Computed values

amorphous phase of In-Ga-Zn-O with 4:1:1 cation stoichiometry, O atom (bonded to 3 In; 3.25 Å from the defect) at an O vacancy with one H 3.7 Å away (charge -1; as H on metal; the missing O was bonded to 4 In; the metals nearest to the vacant site are Ga at 1.7 Å, In at 1.7 Å, In at 1.8 Å, In at 3.2 Å and Zn at 3.6 Å)
functional: HSE06 on r²SCAN geometries
remark: such values missed their lab check; a learned potential made the glass; it may ionize in a larger cell; metals trap two of the electrons, and in HSE06 such forms are almost never as stable as charge +1
C_Q(¹⁷O): 5.35 MHz

HfO₂ (hafnium(IV) oxide) (space group Pca2₁), Sr_Hf-N_O pair, charge 0, spin 1/2, on the O site with 3 Hf at a mean 2.10 Å, about C1 symmetry, nucleus: O with 3 Hf at 1.99 to 2.18 Å, 2.72 Å from the atom with the most spin
functional: HSE06
remark: the electron may be partly the host's own
¹⁷O isotropic hyperfine coupling constant: -6.17 MHz
anisotropic ¹⁷O hyperfine coupling constant b (A∥ = a + 2b): -3.17 MHz
¹⁷O quadrupole coupling constant: 1.09 MHz
EFG asymmetry (Vxx − Vyy)/Vzz: 0.69
Voronoi spin population of the atom: 0.017 electrons
net s-electron spin within the atom's projector augmented-wave sphere: 0.001 electrons

[Mn(SO₄)₂(H₂O)₄]²⁻ anion in water, octahedral, sextet, ligand bound by 2 sulfuryl O; ligand, in any protonation state: sulfate
functional: ωB97M-V/SMD//B3LYP-D4 with no outer waters
HOMO level: -8.920 eV
E_LUMO (possibly a diffuse state): 0.696 eV
ΔE_solv (continuum model): -856.0 kJ/mol
dipole moment (origin at the center of mass): 18.61 D

Zn₀.₆₇Mg₀.₃₃O in the flat-layer P6_3/mmc-type hexagonal structure (planarity imposed), cation sites 4.17% occupied by Ce and 4.17% vacant for charge neutrality, fully relaxed Zn₂₈Mg₁₆Ce₂O₄₈ supercell, one special quasi-random structure
functional: r2SCAN
remark: the same calculation in HSE06 missed its lab check
computed E_gap (counting any defect levels): 1.52 eV

isolated Na atom on suspended defect-free single-layer 2H-WSe₂, strained 4% biaxially in tension
functional: rev-vdW-DF2 on r²SCAN+rVV10 geometries
remark: the same calculation in r2SCAN+rVV10 missed its lab check
binding energy at the most stable site, relative to the free atom (positive = bound): 1.08 eV
transition-state energy relative to the isolated atom, for passage through the sheet: 2.99 eV

aqueous Ga(OH)2(H2O)-OZn(OH)(H2O)2, before any attack on the bond shown by the dash
functional: B3LYP-D4/C-PCM
Ga–O(leaving group) distance: 1.907 Å

amorphous phase of In-Ga-Zn-O with 3:1:2 cation stoichiometry, O atom (of a hydroxyl; neighbours Zn at 2.11 Å (which has 4 O), In at 2.17 Å (5 O), In at 2.34 Å (6 O); H at 0.980 Å; 0.98 Å from the defect) at interstitial H (charge +1; as a hydroxyl; nearest metals Zn at 2.4 Å, In at 2.5 Å, Zn at 2.7 Å, In at 2.8 Å and Ga at 2.8 Å), convolved with a 1 eV broadening function, energies calibrated on the observed peak of ZnO
functional: r²SCAN with a full core hole
remark: not checked against measurements; a learned potential made the glass
absolute height of the 1st of 2 peaks in the oxygen K-edge absorption spectrum: 1.51 Mb
σ_abs at O K-edge peak 2 of 2: 1.39 Mb

PtAl2 (space group Fm-3m), free-standing 1.15 nm diameter [100] nanowire, 36 atoms per repeat, as Al24Pt12, 300 K, current along the wire
functional: r2SCAN
remark: not checked against measurements; partly reconstructed from the ideal cut
G_ball: 5.94 G₀
ballistic electrical conductance divided by cross-section area: 0.441 ×10¹⁵ S/m²
ballistic conductance per area normalized to the bulk value: 0.478
fraction of bulk conductivity at the same constant scattering time: 0.257

reaction Pt(CH3)2(CO)2* → Pt(CH3)(CO)2* + CH3* on Si-terminated PtSi(011) (axes b < a < c) precovered with 3.8 CH3 per nm², surface cell area 1.58 nm²
functional: harmonic transition-state theory on r²SCAN+rVV10//rev-vdW-DF2
remark: the same calculation in rev-vdW-DF2 missed its lab check on clean surfaces' barriers; may be too fast, as any rise to the separated fragments isn't counted
log10(k1/s⁻¹), forward step, T = 200 °C: 9.3
log10(k1/s⁻¹), forward step, T = 300 °C: 9.9
log10(k1/s⁻¹), forward step, T = 400 °C: 10.2
common logarithm of the reaction probability per surface collision from the gas phase at 300 °C, layer blocking not included: 0.0

polar orthorhombic (Pca21) Hf₀.₇₅Zr₀.₂₅O₂ with Ba on 6.25% of the cation sites and compensating vacancies on 3.12% of the O sites, 0 GPa, one Hf₂₃Zr₇Ba₂O₆₂ quasirandom supercell, lowest of the unconstrained ferroelectric switching paths found, 32 formula units
functional: HSE06 on r²SCAN+rVV10 geometries
remark: not checked against measurements
energy barrier for polarization reversal: 32.8 meV per formula unit

Si-N bond-breaking reaction in wet etching of silicon nitride (modeled as a Si(NH₂)F₂-N(SiH₃)₂ cluster) by aqueous OH⁻ with N(CH₃)₄⁺, 1 M pre-complexed etchant, +3 explicit H2O, associative route
functional: ωB97M-V/SMD//B3LYP-D4
remark: this method missed its lab check; the change with temperature is unreliable; ωB97M-V's Si-N barriers are far below those from measured etch rates
effective activation Gibbs energy at 80 °C (maximum rise above the lowest preceding minimum, reactants included): 65.3 kJ/mol
log10 of the reaction rate per bond in 1/s from the Eyring equation at 80 °C with the preassociated etchant complex at 1 M: 3.2

monoclinic zirconium(IV) oxide, Y_Zr-F_O pair, charge 0, on the O site with 3 Zr at 2.05 to 2.16 Å, atom: Y with 6 O at 2.16 to 2.34 Å and 1 F at 2.24 Å, part of the defect
functional: r2SCAN
ground-state Bader charge of Y: 2.25 e

H/Ge(111) at a coverage of one H on every top-layer Ge atom, etch step F2(g) → F (on a further Ge) + F (on the site's neighbour Ge and the site's own Ge), with the surface's Ge-Ge (the named bond) parted (the first reaction of F2 near the Ge-Ge back bond of (*Ge)2GeF2; once the site has reacted with 1 HF), 1.25 nm² surface cell
functional: r²SCAN+rVV10
ΔZPE for reactant adsorption: 0.01 eV
zero-point energy correction to the reaction energy relative to the separated reactants: 0.05 eV

cleavage of (CH₃)₃CNH₂* into CH₃C(CH₂)(CH₃)NH₂* and H* on the (0001) face of ruthenium predosed with 1.9 chd per square nanometre, 1.59 nm² cell, chd: 1,3-cyclohexadiene
functional: rev-vdW-DF2
remark: this method missed its lab check on clean surfaces' barriers; any barrier to entering the layer is left out
transition-state energy referenced to the vapor-phase reactant: -0.47 eV

amorphous phase of In-Ga-Zn-O with 1:2:1 cation stoichiometry, In atom (neighbours O at 2.12, 2.12, 2.15 and 2.23 Å; H at 2.29 Å; nearest metal Ga at 3.10 Å; 2.07 Å from the defect) with the most spin in its sphere at an O vacancy holding one H (charge 0; as H on metal; the missing O was bonded to 2 In and 1 Ga; nearest metals Ga at 2.0 Å, In at 2.1 Å, In at 2.2 Å, In at 3.2 Å and Zn at 3.3 Å)
functional: HSE06 on r²SCAN geometries
remark: a learned potential made the glass; it may ionize in a larger cell; this form is never the stable one in HSE06
s-channel spin population in the atom's projector augmented-wave sphere: 0.138 electrons
p contribution to the atom's net spin in its projector augmented-wave (PAW) sphere: 0.054 electrons
nd↑ − nd↓ in the atom's PAW sphere: 0.004 electrons

pristine (112̄0) facet of AlN, reaction Zn(C2H5)2(g) → ZnC2H5* + C2H5* (dissociative adsorption; ZnC2H5 goes to the N atom and C2H5 to the Al atom) at two bonded surface atoms (bare Al and bare N), 1.07 nm² supercell
functional: r²SCAN+rVV10
remark: its k-points omit Γ, so the gap may be too wide
highest occupied level of the slab relative to the vacuum level before the reaction: -6.06 eV
slab ε_LUMO referenced to the vacuum level (before reaction): -2.03 eV

amorphous oxide of In and Zn in the atomic ratio 1:5, Zn atom (bonded to 4 O at 1.93 to 2.05 Å), quenched, defect-free, sample ID 5
functional: r2SCAN
remark: such values missed their lab check; a learned potential made the glass
C_Q(⁶⁷Zn): 13.1 MHz
electric-field-gradient (EFG) asymmetry η: 0.61

Ga–Sb bond oxidation in Ga(OH)₂(H₂O)-SbH₂ (GaSb cluster model) by aqueous Br₂, stepwise oxidation mechanism, 3 additional explicit waters, etchant concentration 1 mol/L
functional: ωB97M-V/C-PCM//B3LYP-D4
remark: this method missed its lab check; no saddle was found, so a constrained structure stands in for it; includes the metal's uptake of water; the metal may hold too few waters
ΔG_TS2 relative to the free reactants (Sb-Br bond forming, T = 25 °C): -149.9 kJ/mol

thermal ALD of CuAl on Al/Cu-terminated η2-CuAl(001) (axes b < c < a) from Cu(acac)2, then Al(CH3)2Cl, then H2, doses: 10 Pa for 2 s then 100 Pa for 10 s then 100 Pa for 10 s, with 5 s purges, acac: acetylacetonate
functional: a mean-field microkinetic model on rev-vdW-DF2 (worse than guessing on published processes)
remark: this model missed its lab check; growth from the precursor alone may be false; the precursor already loosens a ligand as it lands; the model has no sink for the precursor's carbon, so any that stays limits growth; saturation is unsure, as dense layers rebuild the surface; no growth of CuAl, with solid Al2O3 favoured; that may be false, as this functional puts deposition too far uphill; not yet steady
net growth per cycle (GPC) of Al at 300 °C: 0.032 atoms/nm²
net growth per cycle (GPC) of Cu at 300 °C: 0.019 atoms/nm²

amorphous phase of In-Ga-Zn-O with 10:1:1 cation stoichiometry, O atom (bonded to 3 In and 1 Ga; 3.07 Å from the defect) at interstitial H (charge -1; as H on metal; nearest metals In at 1.8 Å, Zn at 2.7 Å, In at 2.9 Å, In at 3.3 Å and Ga at 3.3 Å)
functional: r2SCAN
remark: not checked against measurements; a learned potential made the glass; the structure isn't a minimum in HSE06; usually not the lowest form at this charge; without the cell's charged background, about 0.2 eV higher per unit of positive charge; with the core hole its sign may differ
initial-state O 1s binding energy relative to the average for oxygen in the defect-free film: 0.08 eV
defect-induced initial-state shift in the O 1s binding energy of the same atom: 0.02 eV

post-reaction complex of the ligand exchange Ta(CH₃)₂Cl₃ + Al(CH₃)₃ → Ta(CH₃)₃Cl₂ + Al(CH₃)₂Cl in the gas phase, spin singlet
functional: r²SCAN-D4//ωB97X-D3(BJ)
remark: not checked against measurements
ΔH(298 K) relative to separated reactants: -64.3 kJ/mol

Ag_4 on single-layer MoSe₂, most favorable adsorption geometry found, cluster unreacted with the surface
functional: rev-vdW-DF2
remark: the same calculation in r2SCAN+rVV10 missed its lab check; the program warned about an electronic state
adatom detachment energy (one atom, final state an isolated adatom): 1.26 eV

reaction SiH₃Cl* → SiH₃* + Cl* on Si-terminated CoSi₂(111) precovered with 4.0 (Cp) per nm², surface cell area 1.49 nm²
functional: harmonic transition-state theory on RPBE//rev-vdW-DF2
remark: the layer has a lower arrangement that the search missed; a structure isn't fully relaxed; a lower path, on which other bonds change too, may exist; the barrier may be too low, as DFT didn't follow the whole path
common logarithm of the reaction probability per surface collision from the gas phase at 300 °C, layer blocking not included: -21.8

ordered Ga₀.₂₅Al₀.₇₅P (space group P4̄3m), Mn_Ga, ordered alloy
functional: r²SCAN with HSE06 band edges
remark: less sure for a partly filled d or f shell; this method missed its lab check
E(+/0) - E_VBM: 0.40 eV
E_CBM - E(+/0): 1.91 eV
E(0/-) - E_VBM: 0.75 eV
E_CBM - E(0/-): 1.55 eV